Computed values

According to PBEsol, the (001) face of Hf₂CoN₂ (space group I4/mmm, No. 139) (17.4 Å film) has a mean nearest-neighbour distance of 2.043 Å, a z_max − z_min of the slab's atomic positions of 15.53 Å and a shortest interatomic contact of 1.914 Å. At the PBEsol level, a slab model of the (0001) surface of VCo₃ (about 14 Å thick, with Ni for the outermost Co) shows a mean nearest-neighbour distance of 2.392 Å, a vertical height h between the lowest and highest atoms of 11.93 Å and a distance from a substituent to the closest unsubstituted atom of the slab of 2.445 Å. According to HSE06, the (11-20) surface of GeHfO3 (space group R3m) (8.6 Å film) has a mean nearest-neighbour distance of 1.883 Å, a z_max − z_min of the slab's atomic positions of 10.14 Å and a shortest interatomic contact of 1.789 Å. According to r2SCAN, the (112̄0) face of SrNiCu₂ (space group R3m, No. 160) (4.1 Å film) has a mean nearest-neighbour distance of 2.447 Å, a z_max − z_min of the slab's atomic positions of 2.147 Å and a shortest interatomic contact of 2.295 Å. At the r2SCAN level, the (110) face of Ta₅WMo₄ (space group P4/mmm, No. 123) (9.0 Å film) shows a mean nearest-neighbour distance of 2.732 Å, a z_max − z_min of the slab's atomic positions of 6.794 Å and a shortest interatomic contact of 2.705 Å. At the r2SCAN level, the (001) surface of CsTlTeSe2 (space group C2/m) (9.0 Å film) shows a mean nearest-neighbour distance of 2.916 Å, a z_max − z_min of the slab's atomic positions of 8.646 Å and a shortest interatomic contact of 2.581 Å. According to r2SCAN, the (010) face of zinc diphosphide (ZnP₂) (space group Pna2₁, No. 33) (10.2 Å film) has a mean nearest-neighbour distance of 2.227 Å, a z_max − z_min of the slab's atomic positions of 8.997 Å and a shortest interatomic contact of 2.084 Å. According to r2SCAN, the (001) face of Ba₃Ag₄Sn₂ (space group C2/m, No. 12) (9.3 Å film) has a mean nearest-neighbour distance of 2.987 Å, a z_max − z_min of the slab's atomic positions of 6.772 Å and a shortest interatomic contact of 2.668 Å.